With HSE, we obtain for a freestanding sheet of CrTiCl6 a net moment of 0.50 μB/atom.